Simulation summary

CsNaS (P4/nmm) by DFT-LDA -> CBM effective mass 0.60 m0